DFT results

We ran r²SCAN on interstitial Ta in rhombohedral BaTiO3 (R3m) (remark: the guest may have taken a host atom's site) and found that its r_min(Ta–O), charge state q = +5 is 1.87 Å and its r_min(Ta–O), charge state q = +4 is 1.92 Å.
When Ta on Sc's site in cubic Sc2O3 (Ia-3) (on the 24d site with 6 O neighbours at a mean 2.12 Å) is calculated with r²SCAN, the r_min(Ta–O), charge state q = -3 is 2.00 Å and the displacement of Ta from the lattice site in charge state -3 is 0.52 Å.
We ran HSE06 on Ta on Zn's site in Zn2SnO4 (P4122) (on the 4a site with 6 O neighbours at a mean 2.13 Å) (remark: this charge state isn't settled) and found that its r_min(Ta–O), charge state q = +3 is 1.91 Å, its displacement of Ta from the lattice site in charge state +3 is 0.07 Å, its r_min(Ta–O), charge state q = +2 is 2.00 Å and its displacement of Ta from the lattice site in charge state +2 is 0.01 Å.
We ran DD-RSH-CAM on interstitial Ta in HfSiO4 (I41/amd) (remark: this charge state isn't settled) and found that its r_min(Ta–O), charge state q = +5 is 1.78 Å, its r_min(Ta–O), charge state q = +4 is 1.94 Å, its r_min(Ta–O), charge state q = +3 is 2.05 Å, its r_min(Ta–O), charge state q = +2 is 2.07 Å, its r_min(Ta–O), charge state q = +1 is 2.13 Å and its r_min(Ta–O), charge state q = 0 is 2.19 Å.